Calculated properties

Co-Pt-Al compound CoPt₂Al₄ (R3̄m), neutral Al(Pt) defect, 28-atom supercell, elemental reference states
functional: HSE06
remark: doubtful: it includes the strain energy of another functional's geometry
energy of formation: 4.1 eV

B2 PdIn, Sb(Pd) defect, site fraction 1/16
functional: MS0
DOS near EF (about ±0.4 eV): 0.326 states/eV per atom

Pd-Au-Cu compound Pd₂AuCu₂, thin (001)-oriented layer, thickness ≈ 9 Å, indexed as {110} in the underlying tetragonal cell, Pt substituted for the outermost Pd
functional: HSE06
DOS near EF (about ±0.2 eV): 0.280 states/eV per atom

Ca-Ag-Ga compound CaAg₃Ga₂ (P6/mmm)
functional: r2SCAN
a-axis length: 5.646 Å
c: 4.311 Å

V-W-Cr compound V₅W₄Cr (P4/mmm), (110) facet, film 4.3 angstroms in thickness
functional: PBEsol
γ_surf: 3.2 J m⁻²

L12 CrPt₃, Hf(Pt) defect, site fraction 1/24
functional: r2SCAN
a-axis length: 3.913 Å
average bond length at the dopant site (12 nearest neighbors): 2.779 Å
relative variation of the volume per atom: 1.507 %

LaGaSbBi (C222₁)
functional: PET-OMat-S (machine-learned potential)
V/N: 29 Å³ per atom

Y-Ir compound YIr₃ (C2/m), (100) facet, film 8.6 angstroms in thickness
functional: r2SCAN
work function Φ: 4.4 eV

cesium thallium chloride (Cs₂TlCl₅) (I4mm)
functional: PET-OMAD-S+D3(BJ) (machine-learned potential)
formation enthalpy: -1.5 eV/atom

cubic antiperovskite Ca₃SnO
functional: PBE0
computed maximum gap around the Fermi energy: 1.067 eV
computed E_LUMO − E_HOMO: 1.067 eV

Zr-Cr-Zn compound Zr₂CrZn (P4/mmm), (110) facet, film 9.2 angstroms in thickness
functional: PET-OMat-S (machine-learned potential)
γ_surf: 1.6 J m⁻²

ordered In₀.₄Ga₀.₆As₀.₄Sb₀.₆ (Cm)
functional: HSE06
computed maximum gap around the Fermi energy: 0.334 eV
computed E_LUMO − E_HOMO: 0.334 eV